DFT results

HfZr5Al3N3 in Cm / PBEsol / θD from the mean sound velocity 517.7 K
Rb3Ag2AuCl6 in C2/m / PBEsol / θD from the mean sound velocity 60.61 K
BaPbSe2 in P6_3/mmc / HSE12+SOC / θD from the mean sound velocity 197.1 K
Sc2ZnO4 in R3m / PBEsol / θD from the mean sound velocity 532.8 K
SnSi5C6 in P-4m2 / PBEsol / θD from the mean sound velocity 914.5 K
ordered Hg0.2Mg0.8Se0.8Te0.2 in Imm2 / PBEsol / θD from the mean sound velocity 195.5 K
Ni2CuIn in P4/mmm / r²SCAN / θD from the mean sound velocity 383.5 K
Ca2PCl in R-3m / PBEsol / θD from the mean sound velocity 352.0 K
SrGa3 in R-3m / PBEsol / θD from the mean sound velocity 227.8 K
Ta4C3Si in Pmm2 / HSE06 / θD from the mean sound velocity 399.9 K
HfRu2TiO8 in Cmmm / PBEsol / θD from the mean sound velocity 531.9 K
ordered In2Si0.5Ge1.5O7 in P1 / MACE-MPA-0+D3(BJ) (machine-learned potential) / θD from the mean sound velocity 430.1 K
KScIn2I5Cl in P1 / PBEsol / θD from the mean sound velocity 83.51 K
ordered Cs0.5K0.5LiSnS2 in Cm / PET-OMAD-S (machine-learned potential) / θD from the mean sound velocity 183.6 K
Cs2NaRhCl6 in P-3m1 / PBEsol / θD from the mean sound velocity 144.9 K
Ba2Ag2SeTeF2 in P4mm / PBEsol / θD from the mean sound velocity 216.2 K
YInN2 in I4_1/amd / PBEsol / θD from the mean sound velocity 514.6 K
BaZnOSe in P6_3mc / PBEsol / θD from the mean sound velocity 251.2 K
LiYTe2 in I4_1/amd / WC / θD from the mean sound velocity 241.8 K
AlB5Sb5As in Pm / PET-OMat-S (machine-learned potential) / θD from the mean sound velocity 423.6 K
Ba2SrTiSn2O9 in P-3m1 / HSE06 / θD from the mean sound velocity 558.7 K
AgInSe2O8 in C2/m / PBEsol / θD from the mean sound velocity 273.8 K
Al5As4Sb in I-4m2 / r²SCAN / θD from the mean sound velocity 378.5 K
ordered AlP0.6As0.4 in C2 / GFN1-xTB (tight binding) / θD from the mean sound velocity 411.3 K
LiCu2BiS4 in I-42m / PET-MAD-S 1.6 (machine-learned potential) / θD from the mean sound velocity 235.8 K
Zn2SnSiN4 in I-4 / PBEsol / θD from the mean sound velocity 562.0 K
Cd5SSe4 in R3m / PBEsol / θD from the mean sound velocity 188.5 K
TaNi in P4/mmm / LDA / θD from the mean sound velocity 288.5 K
TaVMoRu in P4mm / PBEsol / θD from the mean sound velocity 406.8 K
Ag2PbTe3 in Imm2 / PBEsol / θD from the mean sound velocity 127.0 K
In2SeBr6 in I4/m / LDA / θD from the mean sound velocity 129.4 K
BaCdAl2Si in Imm2 / PBEsol / θD from the mean sound velocity 325.1 K